| formula | system | functional | remark | γ_surf [J/m2] |
|---|---|---|---|---|
| scheelite-type YAsO4(001) surface | 11.1 Å thick film | vdW-DF | doubtful: it includes the strain energy of another functional's geometry | 0.9 |